Simulation summary

AM05 run on NbYAsO in P4/nmm, neutral missing niobium atom, 32-atom cell finished: electronic density of states near the Fermi level (within about 0.4 eV) = 0.335 states/eV per atom
PBEsol run on CdZnSnPbAs4 in I-4 finished: ΔE_f = -0.03 eV atom⁻¹